Calculated properties

Compound, Space group, Case, Method, Remark, Result
FeGeNiV, "F-43m, no. 216", -, SevenNet-l3i5 (machine-learned potential), -, average volume per atom 11.9 A^3/atom
TlGaTeSe, Amm2, -, MACE-MPA-0 (machine-learned potential), -, average volume per atom 30.6 A^3/atom
O4SZn, "F-43m, no. 216", at 6 gigapascals, PBE, -, electron band mass 0.54 m₀
In2N7Sc5, "C2/m, no. 12", -, PET-OMat-S (machine-learned potential), -, G_Hill 118.5 GPa; E_Hill 292.2 GPa; VRH Poisson's ratio 0.233; longitudinal wave velocity of the polycrystalline aggregate 7.879 km/s; transverse acoustic velocity v_T in polycrystalline form 4.650 km/s; Debye temperature Θ_D from the average sound velocity 670.9 K
C5MoTi2Zr2, "R3m, no. 160", +1.5% biaxial strain parallel to (0001), RPBE, -, calculated energy gap 0.00 eV
ReO3-type O3W, -, -3% uniaxial deformation along [001], vdW-DF-cx, without LO-TO splitting, top zone-centre optical mode 724 cm⁻¹
C2HfN3Nb4, "R3m, no. 160", -, PET-MAD-S 1.6 (machine-learned potential), without LO-TO splitting, top zone-centre optical mode 621 cm⁻¹
RbLaVO4, P4/nmm, -, PBE+U, -, average volume per atom 15.1 A^3/atom
ClGaLiN, "R3m, no. 160", lattice parameters set to LiInNCl values, PBE+D3(BJ), -, calculated energy gap 0.55 eV
TaVC, P3m1, -, PBEsol, -, enthalpy of formation -0.55 eV per atom
H2ScTa, "Pmmm, no. 47", -1.5% biaxial strain parallel to (001), PBE, -, density of states within about 0.2 eV of the Fermi energy 0.352 states/eV per atom; mean magnitude of the group velocity on the Fermi surface 3.604 10⁵ m/s
Al3InO6, "Cm, no. 8", -0.8% biaxial strain parallel to (001), SevenNet-l3i5 (machine-learned potential), -, average volume per atom 10.3 A^3/atom
B1 LaSb, -, at 1 gigapascals, AM05, -, mean magnitude of the group velocity on the Fermi surface 5.109 10⁵ m/s
B4FeMo4Ni, "C2/m, no. 12", -, PBEsol, -, average volume per atom 10.1 A^3/atom
AgKTe, "P4/nmm, no. 129", +0.5% uniaxial deformation along [100], PBEsol, -, c-axis length 7.861 Å; mass density 5.181 g/cm³; mean nearest-neighbour distance 3.081 Å; shortest Te–neighbor distance in the first coordination shell 2.885 Å; distance from tellurium to the furthest atom in its first coordination sphere 2.893 Å; mean transverse strain ε_trans -0.116 %
BCsMo2O8, "P-3m1, no. 164", -, PBEsol, -, enthalpy of formation -1.90 eV per atom
Ag3Au2InSn2, "Pm, no. 6", -0.8% uniaxial deformation along [001], r²SCAN, -, lattice parameter a 5.674 Å; lattice constant b 4.195 Å; c-axis length 7.061 Å; mass density 10.72 g/cm³; mean nearest-neighbour distance 2.829 Å; shortest Ag–neighbor distance in the first coordination shell 2.810 Å
Pt2AgCuAl12, P3m1, at 20 GPa, LDA, -, density of states within about 0.4 eV of the Fermi energy 0.322 states/eV per atom
O8Ti3W, "P2/m, no. 10", at 7.5 gigapascals, PBE, -, calculated energy gap 0.00 eV
InTe, "I4/mcm, no. 140", +1% biaxial strain parallel to (001), PBEsol, without LO-TO splitting, top zone-centre optical mode 183 cm⁻¹
Hg5S4Te, "I-4m2, no. 119", -, PET-OMat-S (machine-learned potential), -, average volume per atom 28.8 A^3/atom
S3Se3Sn2Ti, "P3m1, no. 156", -0.8% uniaxial deformation along [1-100], SevenNet-l3i5+D3(BJ) (machine-learned potential), -, E_strained − E_unstrained 0.411 meV atom⁻¹; axial stress under uniaxial loading (tensile positive) -0.729 GPa
SnSiO4, P-421m, on the lattice of SnGeO4, LAK, -, electron band mass 0.25 m₀
Nb2O10TaV, "Pm, no. 6", -, PET-OMat-S (machine-learned potential), doubtful: it relaxed to a cell whose proportions differ from the given one's by over 8%; without LO-TO splitting, top zone-centre optical mode 977 cm⁻¹